Computed values

AgPdCuSn (I-4m2) was studied in r²SCAN, where its heat of formation equals -0.1 eV/atom. CV$_{2}$ (P$\bar{3}$m1, no. 164) (sheared by +5.4% between the [0001] and [1$\bar{1}$00] axes) was studied in GGA-PBEsol, where its lowest q = 0 optical phonon frequency ν$_{opt}$ (minus sign if imaginary) equals 220.5 1/cm. Within HSE, the Nb-Mo-Au compound Nb$_{2}$MoAu (Fm$\bar{3}$m, no. 225) is found to have a heat of formation of 0.1 eV/atom. ordered CsLaS$_{0.5}$Se$_{1.5}$ (P3m1, no. 156) was studied in PET-MAD-S 1.6 (machine-learned potential), where its heat of formation equals -2.1 eV/atom. Within LDA, β-Al2TiO5 (Cmcm) (remark: doubtful: it includes the strain energy of another functional's geometry) is found to have a heat of formation of -3.4 eV/atom. Measurements on it find a formation enthalpy of -629.9 kcal/mol, or -3.414 eV/atom (298 K). Within N12-SX, ordered HfTe$_{0.25}$Se$_{0.75}$ (C2, no. 5) is found to have a ΔH$_{mix}$ relative to HfSe (I41md) and HfTe (I41md) of 47.79 meV per atom. Within r²SCAN, the Pd-In-Cu compound Pd$_{5}$In$_{2}$Cu (I4/mmm, no. 139) is found to have a phonon-limited basal-plane resistivity at 300 K of 10.43 μΩ·cm, a phonon resistivity ρ$_{ph}$ parallel to c at T = 300 K of 7.471 μΩ·cm, an electron-phonon coupling constant λ of 0.167 and a mean free path of electrons at 300 K of 18.26 nm. Within HISS+SOC, Al5PAsSb3 (Imm2) (at 1 GPa) is found to have a calculated lowest direct bandgap of 1.554 eV. Within PET-OMat-S (machine-learned potential), mercury zinc selenide (Hg$_{3}$Zn$_{4}$Se$_{7}$) (R3, no. 146) (at the lattice parameters of Cd$_{3}$Zn$_{4}$Se$_{7}$) (remark: without LO-TO splitting) is found to have a top zone-centre optical mode of 203 1/cm. K3Au2I (P4/mmm) was studied in GGA-PBEsol, where its lowest q = 0 optical phonon frequency ν$_{opt}$ (minus sign if imaginary) equals 25.66 1/cm. scheelite lutetium orthovanadate ((110) biaxial strain, ε$_{∥}$ = +1%, ε$_{⊥}$ = 0) was studied in GGA-PBEsol, where its ε(0) equals 18. Within PET-OMAD-S (machine-learned potential), CSi$_{4}$ (C2/m, no. 12) is found to have a θ$_{D}$ from elastic constants of 676.1 K. Within WC, Hg$_{2}$MgSSeTe (P2$_{1}$, no. 4) is found to have a calculated lowest direct bandgap of 0.526 eV. the Pt-Ag compound PtAg$_{3}$ (Pm$\bar{3}$m, no. 221) was studied in LDA, where its density of electronic states g(E) within roughly 0.2 eV on either side of the Fermi level equals 0.342 states/eV per atom and its avg. Fermi velocity v$_{F}$ equals 8.391 10⁵ m/s. Within r2SCAN+rVV10+SOC, lanthanum lutetium yttrium oxide (LaLuY$_{2}$O$_{6}$) (Pm, no. 6) is found to have a cell volume per atom of 14 Å³ per atom. Within vdW-DF-C09, ordered Hf$_{0.5}$Zr$_{0.5}$S$_{2}$ (P2/m, no. 10) ((001) biaxial strain, ε = -2.4%) is found to have a calculated lowest direct bandgap of 0.834 eV.